Calculated properties

| Formula | Space group | Case | Method | Remark | Top optical phonon [cm⁻¹] |
|---|---|---|---|---|---|
| Sn3SeTe2 | P-3m1 | - | PBEsol | without LO-TO splitting | 142 |
| molybdenum ditelluride | - | freestanding sheet, +1.6% in-plane uniaxial strain perpendicular to the shortest lattice vector, other dimensions fixed | r²SCAN | without LO-TO splitting | 291 |